Calculated properties

vacancy of Mo in free-standing monolayer MoS2 (2H) under 2% biaxial compression
functional: r²SCAN+rVV10
remark: not checked against measurements
defect formation energy in the neutral charge state, with the Mo chemical potential set by bcc Mo: 7.55 eV
formation energy at q = 0 under molybdenum-rich conditions: 7.55 eV
formation energy at q = 0 under sulfur-rich conditions: 4.82 eV